DFT results

compound  space group  theory  result
MnTeSe4  C2/m, No. 12  r²SCAN+rVV10  geometric thickness of one layer (without vdW radii) 3.15 Å; centre-to-centre layer separation in the crystal 5.93 Å; shortest interlayer contact distance d_min 3.45 Å
Y2N  P-3m1, No. 164  r²SCAN+rVV10  geometric thickness of one layer (without vdW radii) 2.64 Å; lattice strain on going from bulk to free-standing monolayer -0.6 %; centre-to-centre layer separation in the crystal 5.89 Å; shortest interlayer contact distance d_min 3.81 Å
AgCd3Br8  C2/m  r²SCAN+rVV10  geometric thickness of one layer (without vdW radii) 3.16 Å; centre-to-centre layer separation in the crystal 6.22 Å; shortest interlayer contact distance d_min 3.81 Å
C7H7CaNO6  C2/c, No. 15  r²SCAN+rVV10  geometric thickness of one layer (without vdW radii) 6.31 Å; centre-to-centre layer separation in the crystal 3.46 Å; shortest interlayer contact distance d_min 1.74 Å